Computed values

With r2SCAN+rVV10, we obtain for C18H14Cl4N2O6 in P-1, #2 a nearest-neighbour H–O distance of 0.97 angstrom, a nearest-neighbour H–N distance of 1.07 angstrom, a nearest-neighbour C–H distance of 1.08 angstrom, a nearest-neighbour C–O distance of 1.25 angstrom, a nearest-neighbour spacing d(C–C) of 1.38 angstrom and a nearest-neighbour C–Cl distance of 1.72 angstrom.
With DFT (r2SCAN), we obtain for Pd6ScY5 in Immm, #71 a nearest-neighbour Sc–Pd distance of 2.88 angstrom and a nearest-neighbour Y–Pd distance of 2.94 angstrom.
Calculations on Ni2ZnGe in Fm-3m with DFT (r2SCAN) yield a nearest-neighbour Ni–Ge distance of 2.48 angstrom and a nearest-neighbour Ni–Zn distance of 2.48 angstrom.
With DFT (r2SCAN), we obtain for CaNi5Sc4 in P4/mmm, #123 a nearest-neighbour Sc–Ni distance of 2.62 angstrom and a nearest-neighbour Ca–Ni distance of 3.05 angstrom.
With DFT (r2SCAN), we obtain for La4Ir3Ga16 in P4/mmm a nearest-neighbour Ir–Ga distance of 2.56 angstrom, a nearest-neighbour spacing d(Ga–Ga) of 2.62 angstrom and a nearest-neighbour La–Ga distance of 3.10 angstrom.
Calculations on Ba3Zn4Ge2 in C2/m with DFT (r2SCAN) yield a nearest-neighbour Zn–Ge distance of 2.54 angstrom and a nearest-neighbour Ba–Zn distance of 3.51 angstrom.
With r2SCAN+rVV10, we obtain for C8H8CuN4NaO2Se4 in P21/c a nearest-neighbour O–H distance of 0.98 angstrom, a nearest-neighbour C–H distance of 1.08 angstrom, a nearest-neighbour C–N distance of 1.33 angstrom, a nearest-neighbour C–Se distance of 1.88 angstrom, a nearest-neighbour Cu–Se distance of 2.30 angstrom and a nearest-neighbour Na–O distance of 2.39 angstrom.
With r2SCAN+rVV10, we obtain for Bi2BrISe2 in P3m1, #156 a nearest-neighbour Bi–Se distance of 2.84 angstrom, a nearest-neighbour Bi–Br distance of 3.07 angstrom and a nearest-neighbour Bi–I distance of 3.24 angstrom.
Calculations on C7H11Cl4N2Sb in C2/c, #15 with r2SCAN+rVV10 yield a nearest-neighbour N–H distance of 1.02 angstrom, a nearest-neighbour H–C distance of 1.08 angstrom, a nearest-neighbour N–C distance of 1.34 angstrom and a nearest-neighbour Sb–Cl distance of 2.46 angstrom.
Calculations on Ac3CrGa2O9 in P-3m1, #164 with r2SCAN+U yield a nearest-neighbour Ga–O distance of 1.97 angstrom, a nearest-neighbour Cr–O distance of 1.98 angstrom and a nearest-neighbour Ac–O distance of 2.78 angstrom.
Calculations on AuBa2In3Pt4 in P-4m2, #115 with DFT (r2SCAN) yield a nearest-neighbour Pt–In distance of 2.66 angstrom, a nearest-neighbour Pt–Au distance of 2.77 angstrom and a nearest-neighbour Ba–Pt distance of 3.57 angstrom.
Calculations on C16H28N2NiO10S4 in P-1, #2 with r2SCAN+rVV10 yield a nearest-neighbour H–O distance of 0.97 angstrom, a nearest-neighbour N–H distance of 1.04 angstrom, a nearest-neighbour H–C distance of 1.09 angstrom, a nearest-neighbour C–O distance of 1.22 angstrom, a nearest-neighbour C–S distance of 1.71 angstrom and a nearest-neighbour Ni–S distance of 2.16 angstrom.